DFT results

crystal & space group & case & functional & ΔE$_{sub}$ [eV] \\
\hline
BeMgSi$_2$P$_4$ & I$\bar{4}$, No. 82 & Pb substituting for Si (site 2 of 2), substitution level 1/10 & r2SCAN meta-GGA & 1.27 \\